Calculated properties

compound; system; method; result
OH/H-terminated GaAs(110) surface, with one OH atop every topmost Ga and one H atop every topmost As; recoil ejection of H from the surface, single recoil event of 6.189 eV, outermost H knocked outward at 0° to the surface normal, 1 H-O bond to the substrate, 1.35 nm² supercell at 0 K; r²SCAN molecular dynamics; "restoring force on H at 1.63 fs 5.07 eV/Å; restoring force on H at 3.69 fs 4.68 eV/Å; restoring force on H at 7.06 fs 1.41 eV/Å; restoring force on H at 12.51 fs 0.31 eV/Å; restoring force on H at 19.84 fs 0.06 eV/Å"
H-saturated Si(111) (one H per surface Si) after addition of 10.4 H/nm²; recoil ejection of H from the surface, single recoil event of 3.809 eV, outermost H knocked outward at 0° to the surface normal, 1 H-Si bond to the substrate, 1.15 nm² supercell at 0 K; r²SCAN molecular dynamics; "restoring force on H at 2.11 fs 3.06 eV/Å; restoring force on H at 4.92 fs 2.43 eV/Å; restoring force on H at 9.26 fs 0.76 eV/Å; restoring force on H at 14.45 fs 0.36 eV/Å"